non-crystalline SiO2 with 4.1 surface OH groups per square nanometer, reaction [C4H7O2]* + HfCl4 → Cl* + [C4H7O2]HfCl3 at a full inhibitor layer of butanoic acid (bound by nPrCOOH + OH* → C4H7O2* + H2O; 3.4 per nm²), less one molecule per cell,, in-plane cell area 1.45 nm²
functional: r²SCAN+rVV10
remark: not checked against measurements; a higher saddle may lie on the way; an unconfirmed saddle; one patch of a glass that a learned potential made; the slab has a lower form
transition-state level, with the zero of energy at the separated reactants: 0.05 eV
surface reaction barrier starting from the adsorbed state: 1.89 eV